Relaxed structures from a DFT study of atomic H adsorbed on Si-terminated tetragonal MoSi2(112) precovered with 3.6 (Cp) per nm²

They can include metastable forms and reference structures, such as a clean host or a free molecule. Learned potentials proposed many of the starting structures, and made any amorphous part.

A slab (C30H31Mo32Si80), relaxed in rev-vdW-DF2 with the first 64 atoms held:
173
Lattice="12.8556 0 0 -0.0108 12.8556 0 0 0 27.5" pbc="T T F"
Si 0.033 0.033 6
Si 6.461 0.033 6
Si 3.244 3.247 6
Si 9.672 3.247 6
Si 0.028 6.461 6
Si 6.456 6.461 6
Si 3.239 9.675 6
Si 9.667 9.675 6
Si 4.03 0.817 6.673
Si 10.458 0.817 6.673
Si 0.814 4.031 6.673
Si 7.242 4.031 6.673
Si 4.025 7.245 6.673
Si 10.453 7.245 6.673
Si 0.808 10.459 6.673
Si 7.236 10.459 6.673
Mo 1.63 1.631 7.321
Mo 8.058 1.631 7.321
Mo 4.841 4.845 7.321
Mo 11.269 4.845 7.321
Mo 1.624 8.059 7.321
Mo 8.052 8.059 7.321
Mo 4.836 11.273 7.321
Mo 11.263 11.273 7.321
Si 5.657 2.445 7.968
Si 12.085 2.445 7.968
Si 2.44 5.659 7.968
Si 8.868 5.659 7.968
Si 5.652 8.873 7.968
Si 12.079 8.873 7.968
Si 2.435 12.087 7.968
Si 8.863 12.087 7.968
Si 0.015 0.015 8.641
Si 6.443 0.015 8.641
Si 3.226 3.229 8.641
Si 9.654 3.229 8.641
Si 0.01 6.443 8.641
Si 6.438 6.443 8.641
Si 3.221 9.657 8.641
Si 9.649 9.657 8.641
Mo 4.042 0.829 9.289
Mo 10.47 0.829 9.289
Mo 0.826 4.043 9.289
Mo 7.253 4.043 9.289
Mo 4.037 7.257 9.289
Mo 10.465 7.257 9.289
Mo 0.82 10.471 9.289
Mo 7.248 10.471 9.289
Si 1.642 1.643 9.937
Si 8.069 1.643 9.937
Si 4.853 4.857 9.937
Si 11.281 4.857 9.937
Si 1.636 8.071 9.937
Si 8.064 8.071 9.937
Si 4.847 11.285 9.937
Si 11.275 11.285 9.937
Si 5.639 2.427 10.609
Si 12.066 2.427 10.609
Si 2.422 5.641 10.609
Si 8.85 5.641 10.609
Si 5.633 8.855 10.609
Si 12.061 8.855 10.609
Si 2.417 12.069 10.609
Si 8.845 12.069 10.609
Mo 3.228 3.229 11.242
Mo 0.012 6.442 11.239
Mo 0.011 0.022 11.254
Mo 6.442 0.013 11.253
Mo 9.66 3.227 11.253
Mo 6.432 6.442 11.263
Mo 3.219 9.654 11.251
Mo 9.648 9.651 11.267
Si 0.807 4.025 11.838
Si 4.027 0.812 11.861
Si 10.456 0.812 11.866
Si 7.24 4.024 11.866
Si 4.02 7.242 11.865
Si 10.444 7.246 11.871
Si 0.798 10.452 11.863
Si 7.23 10.455 11.874
Si 1.649 1.625 12.746
Si 11.269 4.855 12.734
Si 8.063 1.641 12.773
Si 4.843 4.848 12.756
Si 8.05 8.049 12.761
Si 1.636 8.07 12.758
Si 4.841 11.277 12.76
Si 11.267 11.277 12.787
Mo 5.631 2.418 13.125
Mo 2.403 5.617 13.138
Mo 8.838 5.625 13.135
Mo 5.62 8.847 13.142
Mo 12.055 8.84 13.136
Mo 2.404 12.057 13.123
Mo 8.835 12.065 13.136
Mo 12.053 2.415 13.166
Si 6.473 0.038 13.841
Si 3.287 3.218 13.844
Si 0.049 6.473 13.827
Si 3.247 9.695 13.839
Si 0.034 0.037 13.854
Si 9.657 3.255 13.85
Si 6.445 6.473 13.864
Si 9.688 9.653 13.872
Si 0.824 3.957 14.288
Si 4.043 0.735 14.452
Si 10.373 0.815 14.473
Si 7.151 4.052 14.463
Si 10.535 7.048 14.479
Si 3.933 7.24 14.461
Si 0.787 10.43 14.458
Si 7.261 10.376 14.469
H 10.434 0.852 15.983
H 10.945 4.506 16.186
H 1.683 1.543 16.305
H 7.76 1.704 16.302
H 2.435 7.606 16.266
H 11.291 11.087 16.262
C 3.776 0.631 16.383
C 7.045 3.862 16.399
C 10.629 6.756 16.429
C 3.483 7.259 16.365
C 0.587 10.325 16.4
C 7.145 10.502 16.415
H 5.961 3.697 16.521
H 0.402 9.245 16.497
H 6.073 10.739 16.544
H 3.468 12.43 16.482
H 3.091 5.02 16.555
C 11.328 5.453 16.562
C 2.689 1.588 16.721
C 7.894 2.692 16.739
H 9.564 6.769 16.702
C 12.282 11.201 16.702
H 7.082 8.255 16.768
H 8.06 12.556 16.816
C 3.591 5.899 16.958
C 7.571 9.2 16.991
C 8.076 11.487 17.018
C 11.51 7.713 17.121
H 4.488 9.171 17.089
C 4.908 1.041 17.243
C 7.596 4.961 17.224
C 12.518 5.658 17.206
H 7.182 5.968 17.245
C 4.326 8.106 17.239
H 11.277 8.766 17.249
H 5.868 0.53 17.279
H 2.659 10.393 17.33
C 1.673 10.848 17.253
H 0.41 4.895 17.428
C 3.163 2.471 17.649
C 8.848 3.083 17.633
C 12.632 7.058 17.553
C 12.683 12.162 17.59
C 8.639 9.412 17.811
C 8.953 10.829 17.827
C 8.65 4.485 17.948
C 1.211 11.929 17.948
H 12.077 0.122 17.969
C 4.535 2.129 17.976
H 9.639 2.454 18.043
C 4.422 5.958 18.036
H 2.604 3.294 18.095
H 0.62 7.502 18.084
C 4.879 7.326 18.21
H 9.178 8.649 18.371
H 9.77 11.28 18.39
H 9.268 5.058 18.639
H 1.784 12.535 18.648
H 5.163 2.657 18.693
H 4.721 5.12 18.665
H 5.57 7.662 18.983

A slab (C30H31Mo32Si80), relaxed in rev-vdW-DF2 with the first 64 atoms held:
173
Lattice="12.8556 0 0 -0.0108 12.8556 0 0 0 27.5" pbc="T T F"
Si 0.033 0.033 6
Si 6.461 0.033 6
Si 3.244 3.247 6
Si 9.672 3.247 6
Si 0.028 6.461 6
Si 6.456 6.461 6
Si 3.239 9.675 6
Si 9.667 9.675 6
Si 4.03 0.817 6.673
Si 10.458 0.817 6.673
Si 0.814 4.031 6.673
Si 7.242 4.031 6.673
Si 4.025 7.245 6.673
Si 10.453 7.245 6.673
Si 0.808 10.459 6.673
Si 7.236 10.459 6.673
Mo 1.63 1.631 7.321
Mo 8.058 1.631 7.321
Mo 4.841 4.845 7.321
Mo 11.269 4.845 7.321
Mo 1.624 8.059 7.321
Mo 8.052 8.059 7.321
Mo 4.836 11.273 7.321
Mo 11.263 11.273 7.321
Si 5.657 2.445 7.968
Si 12.085 2.445 7.968
Si 2.44 5.659 7.968
Si 8.868 5.659 7.968
Si 5.652 8.873 7.968
Si 12.079 8.873 7.968
Si 2.435 12.087 7.968
Si 8.863 12.087 7.968
Si 0.015 0.015 8.641
Si 6.443 0.015 8.641
Si 3.226 3.229 8.641
Si 9.654 3.229 8.641
Si 0.01 6.443 8.641
Si 6.438 6.443 8.641
Si 3.221 9.657 8.641
Si 9.649 9.657 8.641
Mo 4.042 0.829 9.289
Mo 10.47 0.829 9.289
Mo 0.826 4.043 9.289
Mo 7.253 4.043 9.289
Mo 4.037 7.257 9.289
Mo 10.465 7.257 9.289
Mo 0.82 10.471 9.289
Mo 7.248 10.471 9.289
Si 1.642 1.643 9.937
Si 8.069 1.643 9.937
Si 4.853 4.857 9.937
Si 11.281 4.857 9.937
Si 1.636 8.071 9.937
Si 8.064 8.071 9.937
Si 4.847 11.285 9.937
Si 11.275 11.285 9.937
Si 5.639 2.427 10.609
Si 12.066 2.427 10.609
Si 2.422 5.641 10.609
Si 8.85 5.641 10.609
Si 5.633 8.855 10.609
Si 12.061 8.855 10.609
Si 2.417 12.069 10.609
Si 8.845 12.069 10.609
Mo 6.442 0.024 11.24
Mo 9.654 3.23 11.242
Mo 6.431 6.453 11.244
Mo 9.649 9.656 11.244
Mo 0.013 0.015 11.262
Mo 3.228 3.246 11.275
Mo 0.024 6.439 11.272
Mo 3.228 9.649 11.271
Si 7.233 4.023 11.835
Si 7.228 10.452 11.836
Si 4.027 0.808 11.867
Si 10.456 0.809 11.858
Si 0.814 4.023 11.87
Si 4.022 7.244 11.871
Si 10.448 7.24 11.857
Si 0.801 10.459 11.869
Si 8.073 1.623 12.74
Si 8.067 8.056 12.741
Si 1.62 1.634 12.775
Si 11.266 4.846 12.756
Si 4.838 4.852 12.755
Si 1.614 8.067 12.751
Si 4.827 11.289 12.76
Si 11.268 11.28 12.767
Mo 12.047 2.418 13.132
Mo 8.828 5.618 13.134
Mo 12.049 8.845 13.137
Mo 8.822 12.045 13.134
Mo 2.405 12.064 13.142
Mo 5.628 2.411 13.163
Mo 2.405 5.631 13.242
Mo 5.626 8.843 13.163
Si 6.434 0.054 13.843
Si 9.685 3.242 13.828
Si 6.437 6.465 13.837
Si 9.682 9.675 13.827
Si 0.019 0.056 13.866
Si 3.215 3.228 13.867
Si 12.83 6.491 13.863
Si 3.209 9.681 13.868
Si 7.194 4.02 14.284
Si 7.178 10.465 14.284
Si 3.923 0.838 14.483
Si 10.344 0.831 14.451
Si 0.608 4.104 14.478
Si 3.993 7.237 14.488
Si 10.321 7.262 14.461
Si 0.742 10.465 14.465
H 2.606 5.957 14.949
H 8.782 0.974 16.232
H 8.794 7.567 16.234
C 4.237 0.751 16.433
C 9.871 0.823 16.353
C 0.491 4.059 16.42
H 4.571 4.94 16.442
C 4.226 7.19 16.432
C 9.847 7.248 16.36
C 0.573 10.48 16.409
H 4.698 11.383 16.41
H 12.252 3.975 16.532
H 12.331 10.562 16.493
H 1.042 1.859 16.597
H 9.502 5.005 16.567
H 9.883 11.417 16.634
C 5.048 12.39 16.632
C 4.97 5.927 16.671
H 0.821 8.239 16.69
H 3.213 0.716 16.833
H 3.19 7.22 16.801
C 5.104 1.854 16.894
C 1.241 2.877 16.926
H 4.807 2.899 16.905
C 5.136 8.245 16.918
H 4.893 9.305 16.92
H 1.089 12.623 16.946
H 10.461 2.918 17.01
C 9.983 5.897 16.968
C 1.153 9.235 16.974
C 10.237 12.387 16.984
H 0.716 6.224 17.063
H 10.746 9.201 17.107
C 1.303 11.568 17.097
C 6.278 12.761 17.11
C 10.55 1.846 17.178
C 1.071 5.2 17.161
C 6.202 6.233 17.182
C 10.642 8.128 17.248
C 6.313 1.344 17.275
C 6.301 7.671 17.34
H 7.11 12.092 17.331
H 6.99 5.522 17.434
H 7.164 1.92 17.641
H 7.165 8.198 17.743
C 2.161 3.301 17.838
C 2.126 9.572 17.868
C 2.218 11.02 17.946
C 2.052 4.742 17.987
C 11.081 12.641 18.024
C 11.283 1.22 18.143
C 10.79 5.989 18.061
C 11.203 7.372 18.232
H 2.866 2.672 18.382
H 2.746 8.883 18.44
H 2.916 11.565 18.582
H 11.097 5.165 18.706
H 2.669 5.345 18.654
H 11.556 11.897 18.665
H 11.923 1.707 18.879
H 11.866 7.733 19.018

A slab (C30H31Mo32Si80), relaxed in rev-vdW-DF2 with the first 64 atoms held:
173
Lattice="12.8556 0 0 -0.0108 12.8556 0 0 0 27.5" pbc="T T F"
Si 0.033 0.033 6
Si 6.461 0.033 6
Si 3.244 3.247 6
Si 9.672 3.247 6
Si 0.028 6.461 6
Si 6.456 6.461 6
Si 3.239 9.675 6
Si 9.667 9.675 6
Si 4.03 0.817 6.673
Si 10.458 0.817 6.673
Si 0.814 4.031 6.673
Si 7.242 4.031 6.673
Si 4.025 7.245 6.673
Si 10.453 7.245 6.673
Si 0.808 10.459 6.673
Si 7.236 10.459 6.673
Mo 1.63 1.631 7.321
Mo 8.058 1.631 7.321
Mo 4.841 4.845 7.321
Mo 11.269 4.845 7.321
Mo 1.624 8.059 7.321
Mo 8.052 8.059 7.321
Mo 4.836 11.273 7.321
Mo 11.263 11.273 7.321
Si 5.657 2.445 7.968
Si 12.085 2.445 7.968
Si 2.44 5.659 7.968
Si 8.868 5.659 7.968
Si 5.652 8.873 7.968
Si 12.079 8.873 7.968
Si 2.435 12.087 7.968
Si 8.863 12.087 7.968
Si 0.015 0.015 8.641
Si 6.443 0.015 8.641
Si 3.226 3.229 8.641
Si 9.654 3.229 8.641
Si 0.01 6.443 8.641
Si 6.438 6.443 8.641
Si 3.221 9.657 8.641
Si 9.649 9.657 8.641
Mo 4.042 0.829 9.289
Mo 10.47 0.829 9.289
Mo 0.826 4.043 9.289
Mo 7.253 4.043 9.289
Mo 4.037 7.257 9.289
Mo 10.465 7.257 9.289
Mo 0.82 10.471 9.289
Mo 7.248 10.471 9.289
Si 1.642 1.643 9.937
Si 8.069 1.643 9.937
Si 4.853 4.857 9.937
Si 11.281 4.857 9.937
Si 1.636 8.071 9.937
Si 8.064 8.071 9.937
Si 4.847 11.285 9.937
Si 11.275 11.285 9.937
Si 5.639 2.427 10.609
Si 12.066 2.427 10.609
Si 2.422 5.641 10.609
Si 8.85 5.641 10.609
Si 5.633 8.855 10.609
Si 12.061 8.855 10.609
Si 2.417 12.069 10.609
Si 8.845 12.069 10.609
Mo 6.447 6.455 11.216
Mo 3.224 9.65 11.245
Mo 0.008 0.013 11.254
Mo 6.438 0.014 11.258
Mo 3.218 3.23 11.267
Mo 9.657 3.229 11.255
Mo 0.013 6.426 11.28
Mo 9.639 9.656 11.258
Si 4.037 0.804 11.868
Si 10.458 0.804 11.883
Si 0.815 4.024 11.891
Si 7.223 4.039 11.868
Si 4.035 7.239 11.875
Si 10.452 7.243 11.883
Si 0.795 10.465 11.881
Si 7.219 10.462 11.887
Si 1.638 8.091 12.632
Si 8.031 8.051 12.607
Si 1.643 1.622 12.746
Si 8.059 1.631 12.742
Si 11.267 4.83 12.69
Si 4.836 11.277 12.792
Si 11.258 11.273 12.806
Si 4.972 4.933 12.926
Mo 12.059 2.408 13.141
Mo 8.821 5.631 13.109
Mo 5.625 8.815 13.14
Mo 12.051 8.832 13.117
Mo 2.404 12.065 13.106
Mo 8.82 12.063 13.133
Mo 5.64 2.414 13.151
Mo 2.405 5.63 13.184
Si 0.041 0.033 13.848
Si 9.671 3.29 13.848
Si 3.27 9.669 13.831
Si 9.666 9.671 13.839
Si 6.465 0.037 13.858
Si 3.252 3.247 13.863
Si 0.184 6.636 13.905
Si 6.716 6.646 14.142
Si 4.229 6.949 14.44
Si 3.916 0.843 14.471
Si 10.226 0.901 14.49
Si 0.758 3.934 14.487
Si 7.158 4.043 14.453
Si 10.364 7.171 14.452
Si 0.901 10.301 14.496
Si 7.243 10.323 14.506
H 2.555 6.342 14.818
C 12.694 6.28 15.767
C 6.404 6.298 16.029
C 11.213 6.543 16.129
C 0.204 4.838 16.182
C 6.676 4.788 16.234
C 4.883 6.502 16.242
H 0.509 7.029 16.221
H 1.418 1.129 16.259
H 3.461 12.232 16.292
C 3.61 0.47 16.38
C 10.261 1.149 16.434
H 10.825 2.092 16.456
C 1.017 10.428 16.476
C 7.359 10.552 16.451
H 7.745 11.587 16.496
H 7.031 6.952 16.649
H 1.147 11.516 16.618
H 8.146 1.972 16.706
C 5.37 4.238 16.681
C 4.394 5.169 16.69
C 10.784 5.241 16.724
H 3.201 9.783 16.715
C 2.363 1.173 16.804
C 11.795 4.349 16.799
H 11.1 7.375 16.848
H 5.224 3.187 16.921
H 7.515 4.572 16.919
H 1.069 4.785 16.866
H 3.351 4.967 16.944
H 4.636 7.345 16.909
H 9.325 9.469 16.857
H 5.168 10.934 16.94
C 8.901 1.25 17.02
C 2.159 9.622 16.986
H 11.676 10.226 17.048
H 11.926 12.589 17.037
H 9.776 5.066 17.107
C 8.267 9.569 17.094
C 6.065 10.355 17.146
C 10.905 0.047 17.184
C 12.693 9.859 17.177
H 11.728 3.381 17.297
H 5.629 0.473 17.438
C 4.601 0.831 17.424
C 1.685 8.674 17.845
C 2.623 1.872 17.945
C 8.77 0.289 17.98
C 0.246 8.827 17.968
C 7.567 8.869 18.034
C 6.198 9.354 18.062
C 9.999 12.396 18.079
C 4.002 1.645 18.338
H 2.283 7.927 18.368
H 1.913 2.496 18.488
H 7.883 0.1 18.587
H 12.462 8.204 18.594
H 7.964 8.083 18.677
H 5.414 8.98 18.721
H 10.174 11.572 18.77
H 4.479 2.082 19.215

A slab (C30H31Mo32Si80), relaxed in rev-vdW-DF2 with the first 64 atoms held:
173
Lattice="12.8556 0 0 -0.0108 12.8556 0 0 0 27.5" pbc="T T F"
Si 0.033 0.033 6
Si 6.461 0.033 6
Si 3.244 3.247 6
Si 9.672 3.247 6
Si 0.028 6.461 6
Si 6.456 6.461 6
Si 3.239 9.675 6
Si 9.667 9.675 6
Si 4.03 0.817 6.673
Si 10.458 0.817 6.673
Si 0.814 4.031 6.673
Si 7.242 4.031 6.673
Si 4.025 7.245 6.673
Si 10.453 7.245 6.673
Si 0.808 10.459 6.673
Si 7.236 10.459 6.673
Mo 1.63 1.631 7.321
Mo 8.058 1.631 7.321
Mo 4.841 4.845 7.321
Mo 11.269 4.845 7.321
Mo 1.624 8.059 7.321
Mo 8.052 8.059 7.321
Mo 4.836 11.273 7.321
Mo 11.263 11.273 7.321
Si 5.657 2.445 7.968
Si 12.085 2.445 7.968
Si 2.44 5.659 7.968
Si 8.868 5.659 7.968
Si 5.652 8.873 7.968
Si 12.079 8.873 7.968
Si 2.435 12.087 7.968
Si 8.863 12.087 7.968
Si 0.015 0.015 8.641
Si 6.443 0.015 8.641
Si 3.226 3.229 8.641
Si 9.654 3.229 8.641
Si 0.01 6.443 8.641
Si 6.438 6.443 8.641
Si 3.221 9.657 8.641
Si 9.649 9.657 8.641
Mo 4.042 0.829 9.289
Mo 10.47 0.829 9.289
Mo 0.826 4.043 9.289
Mo 7.253 4.043 9.289
Mo 4.037 7.257 9.289
Mo 10.465 7.257 9.289
Mo 0.82 10.471 9.289
Mo 7.248 10.471 9.289
Si 1.642 1.643 9.937
Si 8.069 1.643 9.937
Si 4.853 4.857 9.937
Si 11.281 4.857 9.937
Si 1.636 8.071 9.937
Si 8.064 8.071 9.937
Si 4.847 11.285 9.937
Si 11.275 11.285 9.937
Si 5.639 2.427 10.609
Si 12.066 2.427 10.609
Si 2.422 5.641 10.609
Si 8.85 5.641 10.609
Si 5.633 8.855 10.609
Si 12.061 8.855 10.609
Si 2.417 12.069 10.609
Si 8.845 12.069 10.609
Mo 0.014 0.025 11.24
Mo 3.226 3.229 11.245
Mo 0.009 6.454 11.243
Mo 6.439 0.009 11.265
Mo 9.657 3.229 11.267
Mo 6.43 6.464 11.264
Mo 3.239 9.653 11.252
Mo 9.649 9.658 11.272
Si 0.801 4.024 11.834
Si 0.801 10.451 11.835
Si 4.026 0.814 11.859
Si 10.454 0.817 11.866
Si 7.231 4.027 11.869
Si 4.03 7.23 11.859
Si 10.45 7.241 11.863
Si 7.233 10.46 11.882
Si 1.642 1.628 12.735
Si 1.627 8.051 12.733
Si 8.047 1.636 12.756
Si 4.84 4.855 12.784
Si 11.262 4.863 12.763
Si 8.051 8.057 12.753
Si 4.829 11.283 12.753
Si 11.253 11.296 12.754
Mo 5.624 2.42 13.133
Mo 2.39 5.617 13.133
Mo 8.837 5.642 13.139
Mo 2.39 12.047 13.136
Mo 8.836 12.075 13.142
Mo 12.051 2.413 13.165
Mo 5.615 8.839 13.236
Mo 12.048 8.84 13.169
Si 0.004 0.067 13.848
Si 3.259 3.243 13.832
Si 6.441 6.462 13.85
Si 3.207 9.691 13.822
Si 6.436 0.059 13.86
Si 9.638 3.271 13.865
Si -0.001 6.479 13.853
Si 9.643 9.688 13.869
Si 0.765 4.021 14.279
Si 0.69 10.508 14.283
Si 3.926 0.828 14.455
Si 10.367 0.837 14.481
Si 7.104 4.086 14.473
Si 10.371 7.248 14.472
Si 3.758 7.339 14.459
Si 7.157 10.504 14.493
H 5.799 9.09 14.944
H 2.38 1.077 16.231
H 2.286 7.528 16.288
C 3.448 0.815 16.355
C 10.664 0.79 16.438
C 6.945 4.12 16.415
H 11.188 4.994 16.44
C 10.62 7.196 16.431
C 3.369 7.311 16.37
C 7.03 10.594 16.428
H 11.229 11.445 16.445
H 5.847 4.207 16.5
H 5.937 10.726 16.532
H 3.252 5.044 16.598
H 3.227 11.413 16.578
C 11.53 12.471 16.649
H 7.171 1.886 16.738
C 11.488 6.017 16.657
H 9.639 0.721 16.825
H 9.585 7.129 16.795
H 7.173 8.355 16.807
C 11.475 1.936 16.887
H 11.12 2.963 16.895
H 7.477 6.27 16.911
C 11.427 8.338 16.898
H 11.077 9.367 16.898
H 7.635 12.73 16.885
C 7.519 2.882 16.998
C 3.659 5.981 16.976
C 7.55 9.346 17.048
C 3.665 12.333 16.964
C 12.754 0.052 17.116
H 4.24 2.822 17.076
C 7.68 5.215 17.086
H 4.106 9.347 17.077
C 7.798 11.673 17.084
C 4.205 1.744 17.223
C 12.693 6.447 17.15
C 4.108 8.268 17.225
C 12.71 1.491 17.266
C 12.652 7.886 17.302
H 0.751 12.28 17.342
H 0.693 5.816 17.391
H 0.678 2.11 17.624
H 0.614 8.502 17.678
C 8.493 3.228 17.887
C 8.593 4.676 17.942
C 8.52 9.676 17.947
C 4.496 6.157 18.036
C 8.673 11.121 17.971
C 4.495 12.477 18.036
C 4.837 1.027 18.195
C 4.776 7.575 18.189
H 9.106 2.542 18.471
H 9.296 5.227 18.567
H 9.098 8.981 18.555
H 9.38 11.661 18.601
H 4.908 5.372 18.67
H 4.867 11.676 18.675
H 5.429 8.004 18.949
H 5.497 1.43 18.962

A slab (C30H30Mo32Si80), relaxed in rev-vdW-DF2 with the first 64 atoms held:
172
Lattice="12.8556 0 0 -0.0108 12.8556 0 0 0 27.5" pbc="T T F"
Si 0.033 0.033 6
Si 6.461 0.033 6
Si 3.244 3.247 6
Si 9.672 3.247 6
Si 0.028 6.461 6
Si 6.456 6.461 6
Si 3.239 9.675 6
Si 9.667 9.675 6
Si 4.03 0.817 6.673
Si 10.458 0.817 6.673
Si 0.814 4.031 6.673
Si 7.242 4.031 6.673
Si 4.025 7.245 6.673
Si 10.453 7.245 6.673
Si 0.808 10.459 6.673
Si 7.236 10.459 6.673
Mo 1.63 1.631 7.321
Mo 8.058 1.631 7.321
Mo 4.841 4.845 7.321
Mo 11.269 4.845 7.321
Mo 1.624 8.059 7.321
Mo 8.052 8.059 7.321
Mo 4.836 11.273 7.321
Mo 11.263 11.273 7.321
Si 5.657 2.445 7.968
Si 12.085 2.445 7.968
Si 2.44 5.659 7.968
Si 8.868 5.659 7.968
Si 5.652 8.873 7.968
Si 12.079 8.873 7.968
Si 2.435 12.087 7.968
Si 8.863 12.087 7.968
Si 0.015 0.015 8.641
Si 6.443 0.015 8.641
Si 3.226 3.229 8.641
Si 9.654 3.229 8.641
Si 0.01 6.443 8.641
Si 6.438 6.443 8.641
Si 3.221 9.657 8.641
Si 9.649 9.657 8.641
Mo 4.042 0.829 9.289
Mo 10.47 0.829 9.289
Mo 0.826 4.043 9.289
Mo 7.253 4.043 9.289
Mo 4.037 7.257 9.289
Mo 10.465 7.257 9.289
Mo 0.82 10.471 9.289
Mo 7.248 10.471 9.289
Si 1.642 1.643 9.937
Si 8.069 1.643 9.937
Si 4.853 4.857 9.937
Si 11.281 4.857 9.937
Si 1.636 8.071 9.937
Si 8.064 8.071 9.937
Si 4.847 11.285 9.937
Si 11.275 11.285 9.937
Si 5.639 2.427 10.609
Si 12.066 2.427 10.609
Si 2.422 5.641 10.609
Si 8.85 5.641 10.609
Si 5.633 8.855 10.609
Si 12.061 8.855 10.609
Si 2.417 12.069 10.609
Si 8.845 12.069 10.609
Mo 6.443 0.023 11.242
Mo 9.654 3.227 11.244
Mo 6.437 6.451 11.242
Mo 9.649 9.654 11.245
Mo 0.013 0.015 11.262
Mo 3.233 3.227 11.268
Mo 0.007 6.442 11.262
Mo 3.228 9.655 11.268
Si 7.231 4.025 11.836
Si 7.225 10.454 11.837
Si 4.028 0.813 11.865
Si 10.456 0.812 11.86
Si 0.807 4.033 11.871
Si 4.023 7.241 11.865
Si 10.45 7.241 11.861
Si 0.802 10.461 11.871
Si 1.625 1.631 12.749
Si 8.075 1.619 12.736
Si 8.07 8.047 12.736
Si 1.62 8.059 12.749
Si 11.274 4.846 12.763
Si 4.838 4.86 12.76
Si 4.833 11.287 12.761
Si 11.268 11.274 12.765
Mo 12.059 2.419 13.133
Mo 2.412 5.641 13.144
Mo 8.83 5.616 13.132
Mo 12.055 8.846 13.134
Mo 8.825 12.044 13.132
Mo 2.407 12.069 13.144
Mo 5.625 2.409 13.171
Mo 5.62 8.838 13.171
Si 6.46 0.037 13.847
Si 9.705 3.222 13.83
Si 6.453 6.467 13.847
Si 9.703 9.648 13.832
Si 0.035 0.039 13.862
Si 3.235 3.246 13.864
Si 0.032 6.465 13.862
Si 3.228 9.674 13.864
Si 7.248 3.975 14.281
Si 7.251 10.395 14.282
Si 4.013 0.749 14.479
Si 10.425 0.759 14.454
Si 0.803 3.972 14.469
Si 4.001 7.183 14.479
Si 10.431 7.173 14.455
Si 0.794 10.405 14.469
H 8.872 1.016 16.226
H 8.883 7.467 16.227
C 4.279 0.705 16.442
C 9.94 0.754 16.352
C 0.615 4.027 16.407
H 4.858 4.939 16.437
C 4.268 7.134 16.441
C 9.942 7.172 16.353
C 0.611 10.46 16.407
H 4.862 11.366 16.444
H 12.376 4.155 16.482
H 12.373 10.597 16.483
H 9.668 4.916 16.558
C 5.152 5.966 16.642
H 9.724 11.348 16.575
C 5.155 12.395 16.646
H 0.761 1.783 16.728
H 0.745 8.215 16.729
H 3.251 0.629 16.817
H 3.239 7.059 16.815
C 5.085 1.859 16.881
H 4.721 2.883 16.89
H 1.22 6.154 16.91
C 5.076 8.286 16.883
H 4.714 9.31 16.895
H 1.23 12.583 16.91
C 1.14 2.768 16.993
C 10.128 5.822 16.952
C 1.128 9.198 16.993
C 10.157 12.271 16.96
H 10.733 2.761 17.073
C 1.383 5.093 17.086
C 6.371 6.409 17.093
H 10.796 9.147 17.091
C 1.386 11.521 17.086
C 6.373 12.841 17.096
C 6.33 1.424 17.243
C 10.695 1.683 17.222
C 6.32 7.847 17.244
C 10.724 8.07 17.231
H 7.241 5.788 17.306
H 7.244 12.222 17.311
H 7.154 2.051 17.586
H 7.145 8.472 17.588
C 2.118 3.078 17.891
C 2.27 4.521 17.948
C 2.108 9.501 17.891
C 2.27 10.944 17.948
C 10.957 5.933 18.028
C 10.985 12.416 18.034
C 11.325 0.965 18.194
C 11.33 7.326 18.199
H 2.701 2.369 18.478
H 2.687 8.79 18.479
H 2.987 5.046 18.58
H 2.99 11.464 18.579
H 11.304 5.116 18.661
H 11.359 11.614 18.671
H 11.984 1.368 18.963
H 12 7.703 18.971
